Computed values

When Ti2Ga3 (space group P4/m, no. 83) is calculated with DFT-r2SCAN, the density is 6.54 g/cm³, the energy above competing phases is -6 meV/atom, the cohesive energy is 4.08 eV/atom and the states at Fermi level is 0.52 per eV per atom. We ran DFT-r2SCAN on FeCo2Ga3 (space group P4/mmm) and found that its energy of formation is -0.1 eV per atom. When Zn12HfTi23O60 (space group Cm, no. 8) is calculated with DFT-r2SCAN, the net moment is 0.0 μB per atom. We ran DFT-r2SCAN on BiSc2O2(001) surface (space group I4/mmm, no. 139) (remark: on (001), next to Bi and Sc) and found that its barrier to splitting adsorbed H2 in r2SCAN is 0.69 eV, its barrier to splitting gaseous H2 in r2SCAN is 0.593 eV and its transition-state energy for splitting H2 in r2SCAN is 0.59 eV.